Simulation summary

We ran r2SCAN+rVV10 on a bilayer of GaSe-type In2SSe (S-In-In-Se from the bottom) on GaSe-type In2SSe (Se-In-In-S from the bottom) in AbbA AccA stacking (stacking listed bottom to top, anions in uppercase) (remark: not checked against measurements) and found that its ΔE relative to AbbA BaaB stacking is 95.58 meV per unit cell and its interlayer separation measured between the facing planes of atoms is 3.782 Å.